{"formula": "Na3AgSn", "sg": "R3m", "xc": "r²SCAN+rVV10", "magnetic moment [μB per atom]": 0.00}